Computed values

| compound | case | method | remark | result |
|---|---|---|---|---|
| F-covered bixbyite In2O3(111) with 3.4 F atoms per nm² | ligand transfer F* + AlH(CH3)2 → H* + AlF(CH3)2, which hands H to a top In atom (originally bonded to 3 O and 3 F), surface unit cell of 1.78 nm² | HSE06-D3(BJ)//r²SCAN+rVV10 | r2SCAN+rVV10 missed its lab check on barriers; a higher saddle may lie on the way; a lower path may exist; the barrier may be largely the molecule's release from another site | ETS − E_separated reactants -1.38 eV; energy barrier of the back reaction from the adsorbed products 0.50 eV |
| a-InGaZnO4 at a low density of 5.53 g/cm³ | mean spectrum of 8 random O atoms, defect-free quenched configuration #8, spectral broadening 1 eV, measured ZnO peak used as the energy calibration standard | r²SCAN with a full core hole | not checked against measurements; a learned potential made the glass | peak photoabsorption cross section in the single-peaked O K-edge spectrum 0.94 Mb |
| H-capped 4H-SiC(000-1) with 6.1 H per nm² swapped for Cl (one H on every top C before exchange) | surface unit cell of 0.98 nm² | r²SCAN+rVV10 | from a provisional projection; on the hexagonally stacked one of this polytype's two terraces | mean ICOHP per Cl–C bond, added Cl with 1 C neighbours -7.15 eV; mean ICOBI per Cl–C bond, added Cl with 1 C neighbours 0.93 |
| α-cristobalite SiO2(101) surface with 4.9 single silanol groups per nm² | band of the O-H stretch of weakly hydrogen-bonded OH bonded to Hf and Si (one mode per cell) at the reacting site after the step Hf-O-H* + AlMe3 → Hf-O-AlMe2* + CH4 (earlier: HfCl4 binds at O-H and loses Cl as HCl, then H2O replaces the grafted group's Cl with OH, releasing HCl (three times)), 1.6 nm² supercell | DFT-PBEsol | the product may have lower forms | mean length of the bonds involved in the stretch 1.017 Å |